Computed values

Crystal, Space group, Case, Method, Remark, Result
NaBaAgPbSe₄, "I4̄, No. 82", -, PBEsol, doubtful: the gap is so narrow that the bands may be inverted, hole mass (harmonic mean over directions) 1.175 m_e
AlBAs2, P-4m2, -1% biaxial strain in the (100) plane, r²SCAN, -, lattice constant c 10.66 Å; density 4.383 g/cm³; mean distance to the nearest neighbour 2.230 Å; shortest distance from As to its first shell of neighbours 2.141 Å; longest distance from As to its first shell of neighbours 2.394 Å; strain normal to the (100) plane 0.489 %